{"compound": "cyclo[C(CH3)CH2CH2CH2CH] adsorbed on Ir(111)", "method": "detailed balance with unit sticking on r2SCAN+rVV10//rev-vdW-DF2", "remark": "the same calculation in rev-vdW-DF2 missed its lab check on binding energies", "log10 of the thermal desorption rate constant k_des in s⁻¹ at 200 °C": 0.1, "log10 of the thermal desorption rate constant k_des in s⁻¹ at 300 °C": 3.3, "log10 of the thermal desorption rate constant k_des in s⁻¹ at 400 °C": 5.6}
{"compound": "PF3(ads) on CoSi2(111) with Si termination", "method": "detailed balance with unit sticking on rev-vdW-DF2", "remark": "this method missed its lab check on binding energies", "log10 of the thermal desorption rate constant k_des in s⁻¹ at 200 °C": 4.8, "log10 of the thermal desorption rate constant k_des in s⁻¹ at 300 °C": 6.9, "log10 of the thermal desorption rate constant k_des in s⁻¹ at 400 °C": 8.3}
{"compound": "Ru(PhEt)(chd) adsorbed on Ru(10-15)", "system": "PhEt: ethylbenzene, chd: 1,3-cyclohexadiene", "method": "detailed balance with unit sticking on optB88-vdW//rev-vdW-DF2", "remark": "the same calculation in rev-vdW-DF2 missed its lab check on binding energies; a bond is so stretched that an adsorbate may be little more than its pieces; some starts fell apart, so it may be short-lived", "log10 of the thermal desorption rate constant k_des in s⁻¹ at 200 °C": -39.0, "log10 of the thermal desorption rate constant k_des in s⁻¹ at 300 °C": -28.8, "log10 of the thermal desorption rate constant k_des in s⁻¹ at 400 °C": -21.8}
{"compound": "cyclo[C(CH2CH3)CH2CH2CH2CH] surface species on rhodium (211)", "method": "detailed balance with unit sticking on optB88-vdW//rev-vdW-DF2", "remark": "the same calculation in rev-vdW-DF2 missed its lab check on binding energies", "log10 of the thermal desorption rate constant k_des in s⁻¹ at 200 °C": -3.9, "log10 of the thermal desorption rate constant k_des in s⁻¹ at 300 °C": -0.1, "log10 of the thermal desorption rate constant k_des in s⁻¹ at 400 °C": 2.5}
{"compound": "AlH3(N(CH3)3)* on Ni(111)", "method": "detailed balance with unit sticking on RPBE//rev-vdW-DF2", "remark": "the same calculation in rev-vdW-DF2 missed its lab check on binding energies", "log10 of the thermal desorption rate constant k_des in s⁻¹ at 200 °C": -1.1, "log10 of the thermal desorption rate constant k_des in s⁻¹ at 300 °C": 2.0, "log10 of the thermal desorption rate constant k_des in s⁻¹ at 400 °C": 4.2}
{"compound": "Al(N(CH3)2)Cl2/RhAl(110) (Al/Rh-terminated)", "method": "detailed balance with unit sticking on optB88-vdW//rev-vdW-DF2", "remark": "the same calculation in rev-vdW-DF2 missed its lab check on binding energies", "log10 of the thermal desorption rate constant k_des in s⁻¹ at 200 °C": -6.8, "log10 of the thermal desorption rate constant k_des in s⁻¹ at 300 °C": -2.4, "log10 of the thermal desorption rate constant k_des in s⁻¹ at 400 °C": 0.6}
{"compound": "SiCl3F on the Mo/Si-terminated (110) surface of tetragonal MoSi2", "method": "detailed balance with unit sticking on rev-vdW-DF2", "remark": "this method missed its lab check on binding energies", "log10 of the thermal desorption rate constant k_des in s⁻¹ at 200 °C": -1.9, "log10 of the thermal desorption rate constant k_des in s⁻¹ at 300 °C": 1.2, "log10 of the thermal desorption rate constant k_des in s⁻¹ at 400 °C": 3.4}
{"compound": "SiBrI3 adsorbed on Si-terminated TiSi(210) (axes b < c < a)", "method": "detailed balance with unit sticking on RPBE//rev-vdW-DF2", "remark": "the same calculation in rev-vdW-DF2 missed its lab check on binding energies; an adsorbate has partly split; some starts fell apart, so it may be short-lived", "log10 of the thermal desorption rate constant k_des in s⁻¹ at 200 °C": 8.4, "log10 of the thermal desorption rate constant k_des in s⁻¹ at 300 °C": 9.8, "log10 of the thermal desorption rate constant k_des in s⁻¹ at 400 °C": 10.8}
{"compound": "CHCOH_ads on cobalt (0001)", "method": "detailed balance with unit sticking on optB88-vdW//rev-vdW-DF2", "remark": "the same calculation in rev-vdW-DF2 missed its lab check on binding energies", "log10 of the thermal desorption rate constant k_des in s⁻¹ at 200 °C": -15.2, "log10 of the thermal desorption rate constant k_des in s⁻¹ at 300 °C": -9.5, "log10 of the thermal desorption rate constant k_des in s⁻¹ at 400 °C": -5.4}
{"compound": "SiBr2Cl2(ads) on Si-terminated WSi2(112), tetragonal phase", "method": "detailed balance with unit sticking on optB88-vdW//rev-vdW-DF2", "remark": "the same calculation in rev-vdW-DF2 missed its lab check on binding energies", "log10 of the thermal desorption rate constant k_des in s⁻¹ at 200 °C": 11.2, "log10 of the thermal desorption rate constant k_des in s⁻¹ at 300 °C": 12.1, "log10 of the thermal desorption rate constant k_des in s⁻¹ at 400 °C": 12.7}
{"compound": "Al(C2H5)2F(ads) on Al3Ta(110) with Al termination", "method": "detailed balance with unit sticking on r2SCAN+rVV10//rev-vdW-DF2", "remark": "the same calculation in rev-vdW-DF2 missed its lab check on binding energies", "log10 of the thermal desorption rate constant k_des in s⁻¹ at 200 °C": -2.1, "log10 of the thermal desorption rate constant k_des in s⁻¹ at 300 °C": 1.5, "log10 of the thermal desorption rate constant k_des in s⁻¹ at 400 °C": 4.0}
{"compound": "CH2NH(ads) on TaSi2(10-12) with Si termination", "method": "detailed balance with unit sticking on rev-vdW-DF2", "remark": "this method missed its lab check on binding energies; the surface itself rearranges", "log10 of the thermal desorption rate constant k_des in s⁻¹ at 200 °C": -2.9, "log10 of the thermal desorption rate constant k_des in s⁻¹ at 300 °C": 0.7, "log10 of the thermal desorption rate constant k_des in s⁻¹ at 400 °C": 3.2}
{"compound": "HCl(ads) on β-Mo2N(001) (Mo/N-term.)", "method": "detailed balance with unit sticking on optB88-vdW//rev-vdW-DF2", "remark": "the same calculation in rev-vdW-DF2 missed its lab check on binding energies; some starts fell apart, so it may be short-lived", "log10 of the thermal desorption rate constant k_des in s⁻¹ at 200 °C": 9.5, "log10 of the thermal desorption rate constant k_des in s⁻¹ at 300 °C": 10.2, "log10 of the thermal desorption rate constant k_des in s⁻¹ at 400 °C": 10.7}
{"compound": "CH3I adsorbed on Al/Co-terminated CoAl(110)", "method": "detailed balance with unit sticking on RPBE//rev-vdW-DF2", "remark": "the same calculation in rev-vdW-DF2 missed its lab check on binding energies", "log10 of the thermal desorption rate constant k_des in s⁻¹ at 200 °C": 12.9, "log10 of the thermal desorption rate constant k_des in s⁻¹ at 300 °C": 13.3, "log10 of the thermal desorption rate constant k_des in s⁻¹ at 400 °C": 13.5}
{"compound": "atomic I adsorbed on Si-terminated MnP-type RhSi(011) (axes b < a < c)", "method": "detailed balance with unit sticking on RPBE//rev-vdW-DF2", "remark": "the same calculation in rev-vdW-DF2 missed its lab check on binding energies", "log10 of the thermal desorption rate constant k_des in s⁻¹ at 200 °C": -6.0, "log10 of the thermal desorption rate constant k_des in s⁻¹ at 300 °C": -2.5, "log10 of the thermal desorption rate constant k_des in s⁻¹ at 400 °C": -0.1}
{"compound": "BH2OH_ads on molybdenum (321)", "method": "detailed balance with unit sticking on r2SCAN+rVV10//rev-vdW-DF2", "remark": "the same calculation in rev-vdW-DF2 missed its lab check on binding energies", "log10 of the thermal desorption rate constant k_des in s⁻¹ at 200 °C": -7.6, "log10 of the thermal desorption rate constant k_des in s⁻¹ at 300 °C": -3.2, "log10 of the thermal desorption rate constant k_des in s⁻¹ at 400 °C": -0.2}